Calculations on Ac9 Ra1 Sb6 Se1 Te3 (P4/mmm) with r2SCAN+rVV10 yield a γ (most stable face and termination) of 0.42 J/m².

Calculations on Ba3Sc2Cu6In2O5 (Pmm2) with PBEsol yield a γ (most stable face and termination) of 0.47 J/m² and a work function ϕ of the energetically favoured termination of the easiest-to-form crystal face of 1.92 eV.

With r2SCAN, we obtain for Sc8ThN9 (I4/mmm) a γ (most stable face and termination) of 0.72 J/m² and a work function ϕ of the energetically favoured termination of the easiest-to-form crystal face of 1.33 eV.

Calculations on Rb2 S9 Sc6 (P3̄1m) with r2SCAN yield a γ (most stable face and termination) of 0.32 J/m².

With r2SCAN+rVV10, we obtain for N4 Pa1 Sr4 (C2/m) a γ (most stable face and termination) of 0.47 J/m² and a work function ϕ of the energetically favoured termination of the easiest-to-form crystal face of 2.84 eV.

With r2SCAN, we obtain for Si11 Tc6 W42 (Pm) a γ (most stable face and termination) of 2.45 J/m², a work function ϕ of the energetically favoured termination of the easiest-to-form crystal face of 4.60 eV and a top-view Si coverage of the most stable facet of 77 %.

With r2SCAN+rVV10, we obtain for Ba3 Cs1 Si4 (P2₁/m) a γ (most stable face and termination) of 0.22 J/m².

With r2SCAN, we obtain for Sr10Ce2Cu3O6N6 (Immm) a γ (most stable face and termination) of 0.58 J/m² and a work function ϕ of the energetically favoured termination of the easiest-to-form crystal face of 1.89 eV.

With r2SCAN, we obtain for Ho2PtGe6 (Cmce) (element: Pt) a γ (most stable face and termination) of 0.90 J/m², a work function ϕ of the energetically favoured termination of the easiest-to-form crystal face of 4.41 eV and a top-view Pt coverage of the most stable facet of 0.00 %.

Calculations on N10 Sc9 Th1 (P4/m) with r2SCAN yield a γ (most stable face and termination) of 0.88 J/m² and a work function ϕ of the energetically favoured termination of the easiest-to-form crystal face of 1.82 eV.

With r2SCAN, we obtain for Y3MgN (Pm-3m) a γ (most stable face and termination) of 0.86 J/m² and a work function ϕ of the energetically favoured termination of the easiest-to-form crystal face of 2.87 eV.

Calculations on Ba1 Hf20 Se12 (P2/m) with r2SCAN yield a γ (most stable face and termination) of 0.47 J/m².

With r2SCAN, we obtain for Al7 Ge1 Sr2 (P4/mmm) a γ (most stable face and termination) of 0.42 J/m².

Calculations on BaMn3Co8Ge3As2 (P-4m2) with r2SCAN yield a γ (most stable face and termination) of 0.67 J/m² and a work function ϕ of the energetically favoured termination of the easiest-to-form crystal face of 1.24 eV.

With r2SCAN, we obtain for Ge3 Rb2 S12 Sc12 (C2/m) a γ (most stable face and termination) of 0.32 J/m².

With r2SCAN, we obtain for Ag1 Al6 B60 La11 (Pmm2) a γ (most stable face and termination) of 1.64 J/m² and a top-view Al coverage of the most stable facet of 13 %.